## InSe, atomically thin sheet, -0.75% in-plane biaxial strain
GGA-PBE results
electron affinity: 4.49 eV

## Ge2Bi2Te5 in Cm, +1% biaxial strain in the (010) plane
GGA-PBEsol results
volume: 31.9 Å³/atom

## WSe2, atomically thin sheet, +1% in-plane biaxial strain
HSE03 results
calculated band gap: 1.70 eV

## BaRu2As2 in I4/mmm, no. 139, P = 20 GPa
GGA-PBEsol results
volume: 17.3 Å³/atom